DFT results

With LDA+U, we obtain for Sr₂ZrTiO₆ [No. 38] (4 GPa) a calculated VBM–CBM gap of 2.82 eV.
Calculations on Ba₂MnS₃ [No. 174] with PBE yield a crystal density of 3.207 g/cm³, a mean nearest-neighbor separation of 2.580 angstrom, an a of 7.504 angstrom, a c lattice constant of 4.521 angstrom and a mean Mn-site bond distance (CN = 3) of 2.324 angstrom.
With LAK, we obtain for CuSbBiS [No. 129] (3 GPa) a calculated VBM–CBM gap of 0.00 eV.
With r2SCAN, we obtain for BiScAl₂O₆ [No. 121] a lowest optical-branch frequency at the BZ center (negative for an imaginary mode) of -225.0 cm-1.
With r2SCAN, we obtain for InVTe₄ [No. 10] a magnetic moment per atom of 0.23 μ_B/atom.
Calculations on CsRbLu2Se4 [P-1] (P-1 order) with SevenNet-l3i5 (machine-learned potential) yield a G_VRH of 20.44 GPa, a Hill-averaged Young's modulus of 51.38 GPa, a highest zone-center phonon frequency of the computed cell of 164.9 cm-1 and an energy relative to the C2/m ordering of 0.702 meV/atom.
With LAK, we obtain for BaAl2HfO6 [P4/mmm] (on the lattice of PbAl2HfO6) a calculated VBM–CBM gap of 2.65 eV.
Calculations on Fe2Co3Ni3 [P-4m2] (+0.75% biaxial strain in the (001) plane) with PBEsol yield an a of 3.530 angstrom, a c lattice constant of 6.825 angstrom, a crystal density of 9.072 g/cm³, a mean nearest-neighbor separation of 2.447 angstrom, a shortest Ni–neighbor distance in the first coordination shell of 2.448 angstrom and a longest Ni bond length in the first coordination shell of 2.496 angstrom.